Task: estimate the PBE result for alpha-MnTe in #194 (+2.4% biaxial strain in the (0001) plane, other dimensions held).
Answer: total magnetic moment per atom 0.00 μ_B/atom